| formula | symmetry | system | functional | theoretical lowest direct band-gap energy E_dir [eV] |
|---|---|---|---|---|
| HfS2 | P63/mmc | nanosheet, 2 ML | rev-vdW-DF2 | 1.168 |